Simulation summary

ordered ZnTe₀.₅Se₀.₅ (No. 160) | r2SCAN+rVV10 shifted to the HSE06 gap | long-wavelength limit of the optical refractive index n∞ 2.62 | clamped-ion dielectric permittivity ε(∞) 6.87 | refractive index n (λ = 589 nm) 2.84 | optical anisotropy Δn in the long-wavelength limit 0.009 | birefringence at a wavelength of 589 nm 0.123 | direct-transition absorption onset at α = 1 × 10⁴ cm⁻¹ 1.91 eV
CuP₃Si₂ (No. 9) | r2SCAN shifted to the HSE06 gap | long-wavelength limit of the optical refractive index n∞ 3.41 | clamped-ion dielectric permittivity ε(∞) 11.6 | refractive index n (λ = 589 nm) 4.23 | optical anisotropy Δn in the long-wavelength limit 0.108 | birefringence at a wavelength of 589 nm 0.517 | direct-transition absorption onset at α = 1 × 10⁴ cm⁻¹ 1.88 eV
HNaNiO₇P₂ (No. 2) | r2SCAN+U shifted to the HSE06 gap | long-wavelength limit of the optical refractive index n∞ 1.63 | clamped-ion dielectric permittivity ε(∞) 2.66 | refractive index n (λ = 589 nm) 1.64 | optical anisotropy Δn in the long-wavelength limit 0.048 | birefringence at a wavelength of 589 nm 0.050 | Abbe no. 71
La₃N₆PaSr₂ (No. 12) | r2SCAN shifted to the HSE06 gap | long-wavelength limit of the optical refractive index n∞ 2.64 | clamped-ion dielectric permittivity ε(∞) 6.96 | refractive index n (λ = 589 nm) 3.09 | optical anisotropy Δn in the long-wavelength limit 0.083 | birefringence at a wavelength of 589 nm 0.354 | direct-transition absorption onset at α = 1 × 10⁴ cm⁻¹ 1.86 eV